DFT results

LDA predicts that Sc3MnPb2 (space group P-3m1, No. 164) (remark: doubtful: it includes the strain energy of another functional's geometry) has an excess enthalpy over a mechanical mixture of P63/mmc Sc2Pb and P63/mmc Mn2Pb of -25.76 meV per atom.